Simulation summary

nitrided SiO2 on Si(001), Si atom (bonded to 3 O at 1.60 to 1.63 Å and 1 Se at 2.22 Å; bonded to the added Se; 2.2 Å into the amorphous SiO2 from the interface) at an N dangling bond (backed by two Si) with Se in place of the N (charge 0; 2.1 Å into the amorphous SiO2 from the interface) in a stack
functional: PBEsol ΔSCF on HSE06 geometries
remark: atoms' shifts narrowly missed their lab check; one small model of the interface; the frozen core made Si's shifts 12% too large in test molecules; includes this model's interface dipole
Si 2p core-level shift relative to the mean binding energy inside defect-free Si: 3.09 eV
Si 2p core-level shift in the initial-state approximation, relative to the average for atoms inside the silicon in the absence of the defect: 1.51 eV
contribution of final-state effects to ΔEB(Si 2p), measured from the mean EB inside the Si without the defect: 1.58 eV